With HISS, we obtain for Cr incorporated on the Al sublattice in α-Al₂O₃ in R3̄c, no. 167 (net spin 3 μB at charge 0 and 4 μB at charge -1) (remark: such values missed their lab check) a vertical emission energy for radiative capture of an electron by the defect in charge state 0 of 1.36 eV, an optical ionization energy (vertical) for electron detrapping from charge -1 of 4.82 eV, a classical (Franck-Condon) emission energy for radiative hole capture at charge -1 of 4.62 eV and a vertical photoionisation energy for hole release from charge state 0 of 8.09 eV.
Calculations on a substitutional Pt atom in diamond cubic Si (net spin 0 μB at charge 0 and 1 μB at charge -1) with DFT-HSE06 (remark: the spin is unsure; such energies were too low in their lab check) yield a vertical emission energy for radiative capture of an electron by the defect in charge state 0 of 0.11 eV, an optical ionization energy (vertical) for electron detrapping from charge -1 of 0.39 eV, a classical (Franck-Condon) emission energy for radiative hole capture at charge -1 of 0.75 eV and a vertical photoionisation energy for hole release from charge state 0 of 1.03 eV.
Calculations on Pd incorporated on the Si sublattice in zinc-blende SiGe in F4̄3m, no. 216 (an ordered alloy, net spin 0 μB at charge 0 and 1 μB at charge -1) with DD-r²SCAN (remark: the same atoms are lower as another defect; the spin is unsure; such values missed their lab check) yield a vertical emission energy for radiative capture of an electron by the defect in charge state 0 of 0.27 eV, an optical ionization energy (vertical) for electron detrapping from charge -1 of 0.56 eV, a classical (Franck-Condon) emission energy for radiative hole capture at charge -1 of 0.54 eV and a vertical photoionisation energy for hole release from charge state 0 of 0.82 eV.
Calculations on the complex formed by Mg incorporated on the Si sublattice and a C monovacancy in 4H-SiC (on the hexagonal site of C and the quasi-cubic site of Si, net spin 0 μB at charge 0 and 1 μB at charge -1) with DFT-r2SCAN (remark: such energies were too low in their lab check) yield a vertical emission energy for radiative capture of an electron by the defect in charge state 0 of 0.37 eV, an optical ionization energy (vertical) for electron detrapping from charge -1 of 1.21 eV, a classical (Franck-Condon) emission energy for radiative hole capture at charge -1 of 1.39 eV and a vertical photoionisation energy for hole release from charge state 0 of 2.24 eV.
Calculations on the complex formed by Sr incorporated on the Hf sublattice and a H interstitial defect in monoclinic HfO₂ (net spin 1 μB at charge -2 and 0 μB at charge -3) with DFT-r2SCAN (remark: one charge is never the lowest (negative U); the pair isn't bound at some charges; such energies were too low in their lab check) yield a vertical emission energy for radiative capture of an electron by the defect in charge state -2 of 0.33 eV and an optical ionization energy (vertical) for electron detrapping from charge -3 of 3.91 eV.
Calculations on a W interstitial defect in wurtzite GaN (net spin 1 μB at charge +5 and 0 μB at charge +4) with DFT-HSE06 (remark: an unsure charge correction; such energies were too low in their lab check) yield a vertical emission energy for radiative capture of an electron by the defect in charge state +5 of 2.20 eV and a vertical photoionisation energy for hole release from charge state +5 of 1.01 eV.
With HISS, we obtain for W incorporated on the Zr sublattice in monoclinic ZrO₂ (net spin 1 μB at charge +1 and 2 μB at charge 0) (remark: such values missed their lab check) a vertical emission energy for radiative capture of an electron by the defect in charge state +1 of 1.11 eV and an optical ionization energy (vertical) for electron detrapping from charge 0 of 3.23 eV.
Calculations on an O self-interstitial in quartz (SiO₂) in P3₂21, no. 154 (net spin 1 μB at charge +1 and 0 μB at charge 0, in a metastable form at charge +1) with DD-r²SCAN (remark: such values missed their lab check) yield a vertical emission energy for radiative capture of an electron by the defect in charge state +1 of 5.79 eV, an optical ionization energy (vertical) for electron detrapping from charge 0 of 9.77 eV, a classical (Franck-Condon) emission energy for radiative hole capture at charge 0 of 0.81 eV and a vertical photoionisation energy for hole release from charge state +1 of 4.79 eV.
Calculations on Os incorporated on the Si sublattice in beta-Si₃N₄ (net spin 2 μB at charge -4 and 1 μB at charge -5, in a metastable form at charge -4) with DD-r²SCAN (remark: one charge is never the lowest (negative U); an unsure charge correction; such values missed their lab check) yield a vertical emission energy for radiative capture of an electron by the defect in charge state -4 of 1.38 eV, an optical ionization energy (vertical) for electron detrapping from charge -5 of 2.89 eV, a classical (Franck-Condon) emission energy for radiative hole capture at charge -5 of 4.06 eV and a vertical photoionisation energy for hole release from charge state -4 of 5.58 eV.
With DD-r²SCAN, we obtain for S on O's site in bixbyite In2O3 in Ia-3 (net spin 1 μB at charge +1 and 0 μB at charge 0) (remark: one charge is never the lowest (negative U); the host also self-traps holes; such values missed their lab check) a classical (Franck-Condon) emission energy for radiative hole capture at charge 0 of 0.53 eV and a vertical photoionisation energy for hole release from charge state +1 of 2.88 eV.
Calculations on the complex formed by a substitutional Ge atom and a vacancy in C in Fd3̄m, no. 227 (net spin 2 μB at charge 0 and 1 μB at charge -1) with DFT-HSE06 (remark: such energies were too low in their lab check) yield a vertical emission energy for radiative capture of an electron by the defect in charge state 0 of 3.31 eV, an optical ionization energy (vertical) for electron detrapping from charge -1 of 3.43 eV, a classical (Franck-Condon) emission energy for radiative hole capture at charge -1 of 1.87 eV and a vertical photoionisation energy for hole release from charge state 0 of 1.99 eV.
With DFT-r2SCAN, we obtain for an O monovacancy in hexagonal La₂O₃ in P3̄m1, no. 164 (on the O site with 6 La neighbours at a mean 2.73 Å, net spin 1 μB at charge +1 and 0 μB at charge 0) (remark: the host also self-traps holes; such energies were too low in their lab check) a classical (Franck-Condon) emission energy for radiative hole capture at charge 0 of 2.90 eV and a vertical photoionisation energy for hole release from charge state +1 of 4.07 eV.
Calculations on W incorporated on the Ga sublattice in beta-Ga₂O₃ in C2/m, no. 12 (on the Ga site with 6 O neighbours at a mean 2.00 Å, net spin 1 μB at charge +2 and 2 μB at charge +1) with HISS (remark: the host also self-traps holes; such values missed their lab check) yield a classical (Franck-Condon) emission energy for radiative hole capture at charge +1 of 2.34 eV and a vertical photoionisation energy for hole release from charge state +2 of 4.56 eV.
Calculations on W incorporated on the Ga sublattice in 3C-GaP (net spin 2 μB at charge +1 and 1 μB at charge 0) with HISS (remark: such values missed their lab check) yield a vertical emission energy for radiative capture of an electron by the defect in charge state +1 of 1.18 eV, an optical ionization energy (vertical) for electron detrapping from charge 0 of 1.37 eV, a classical (Franck-Condon) emission energy for radiative hole capture at charge 0 of 1.17 eV and a vertical photoionisation energy for hole release from charge state +1 of 1.36 eV.
Calculations on a Si monovacancy in zircon-type HfSiO₄ (net spin 4 μB at charge +2 and 3 μB at charge +1, in a metastable form at charge +1) with DD-r²SCAN (remark: the same atoms are lower as another defect; such values missed their lab check) yield a vertical emission energy for radiative capture of an electron by the defect in charge state +2 of 5.80 eV and a vertical photoionisation energy for hole release from charge state +2 of 2.79 eV.
With DFT-r2SCAN, we obtain for a vacancy of O in cubic Y2O3 in Ia-3 (net spin 1 μB at charge +1 and 0 μB at charge 0) (remark: such energies were too low in their lab check) a vertical emission energy for radiative capture of an electron by the defect in charge state +1 of 0.50 eV and an optical ionization energy (vertical) for electron detrapping from charge 0 of 1.93 eV.
With DD-r²SCAN, we obtain for Al on Zn's site next to a vacancy of O in InGaZnO4 in P2/m (with its cations ordered, on the O site with 2 Ga + 2 Zn neighbours at a mean 2.03 Å, net spin 1 μB at charge +2 and 0 μB at charge +1, in a metastable form at charge +2) (remark: one charge is never the lowest (negative U); the pair isn't bound at some charges; such values missed their lab check) a vertical emission energy for radiative capture of an electron by the defect in charge state +2 of 0.59 eV, an optical ionization energy (vertical) for electron detrapping from charge +1 of 3.20 eV, a classical (Franck-Condon) emission energy for radiative hole capture at charge +1 of 0.88 eV and a vertical photoionisation energy for hole release from charge state +2 of 3.49 eV.
Calculations on Pt incorporated on the Hf sublattice in HfZrO₄ in Pc, no. 7 (net spin 1 μB at charge +1 and 0 μB at charge 0) with DFT-HSE06 (remark: such energies were too low in their lab check) yield a vertical emission energy for radiative capture of an electron by the defect in charge state +1 of 3.55 eV and an optical ionization energy (vertical) for electron detrapping from charge 0 of 5.51 eV.